Simulation summary

Compound  Case  Theory  Remark  Relative Gibbs energy of the post-reaction complex (25 °C, separated reactants as zero) [kJ/mol]
the aqueous cleavage of the Si-Sb bond of SiH2(OH)-SbH2 (a cluster model of antimony-doped silicon) by NH2O⁻  3 further explicit waters, etchant at 1 mol/L, associative path  LC-ωPBE-D3(BJ)/SMD//B3LYP-D4  this method missed its lab check  -75.2
Si-Si bond oxidation by H₂O₂ in water (silicon cluster model SiF₃-SiH₂F)  3 further explicit waters, etchant at 1 mol/L, multistep oxidation  ωB97M-V/C-PCM//B3LYP-D4  this method missed its lab check  -559.3